Calculated properties

hexagonal BiSc₄N₃ (#194)
functional: DFT (r2SCAN)
hyperbolic bandwidth: 0.00 eV
average interband contribution to Im(ε) in the 800–2500 nm range: 31

La4RhSn (C2/c)
functional: DFT (r2SCAN)
hyperbolic bandwidth: 0.00 eV
average interband contribution to Im(ε) in the 800–2500 nm range: 37